(100) Sc3P surface (Pnma), top layer Sc, then Sc and, on the other side, top layer P, then 2 Sc by r2SCAN meta-GGA => mean surface energy 1.56 J/m², mean tensile surface stress averaged over directions 1.2 N/m
(110) ZrRh3B surface (Pm-3m), top layer 2 Rh, then ZrRhB and, on the other side, top layer ZrRhB, then 2 Rh by r2SCAN meta-GGA => mean surface energy 2.46 J/m², mean tensile surface stress averaged over directions 2.2 N/m
(100) C15 Laves phase BaPd2 surface, top layer 2 Pd, then Ba and, on the other side, top layer Ba, then 2 Pd by r2SCAN meta-GGA => mean surface energy 1.01 J/m², mean tensile surface stress averaged over directions 1.5 N/m
(001) NbPt2Zn surface (P4/mmm), top layer Zn, then Pt and, on the other side, top layer Pt, then Nb by r2SCAN meta-GGA => mean surface energy 1.69 J/m², mean tensile surface stress averaged over directions 1.0 N/m